Computed values

Formula	Symmetry	Method	Result
IrBaSi2	R-3m	DFT (r2SCAN)	resistivity times mean free path along worst axis 22.6 ×10⁻¹⁶ Ω m²
AlAg2Mg8	Imm2	DFT (r2SCAN)	states at the Fermi level per eV per atom of its element (Ag 4d) 0.020; states at the Fermi level per eV per atom of its element (Al 3p) 0.50
ScWRh6	P4/mmm	DFT (r2SCAN)	mean Bader charge (Sc) 1.60 e; mean Bader charge (W) 1.13 e; mean Bader charge (Rh) -0.45 e
Pt3Y8Se4S	R-3m	DFT (r2SCAN)	field gradient Vzz (S) 1.80 ×10²¹ V/m²; field gradient's asymmetry (S) 0.00; quadrupole coupling size (S) 3.01 MHz; highest NQR line (S) 1.51 MHz